LDA on r2SCAN+rVV10 geometries gives a free-standing (001) film of 6 cation layers cut from antipolar orthorhombic (Pbca) HfO2 (indexed on a 10.0 × 5.2 × 5.0 Å cell, bare, doped with 1 Ti for Hf per 52 Å² cell, dopants in the second cation layer) (remark: not checked against measurements) a dissolution energy of rutile TiO2 with displaced host cations forming monoclinic HfO2 of 0.303 eV per Ti and a change in vacuum-level offset upon doping (face nearer the dopants minus far face) of -0.18 eV.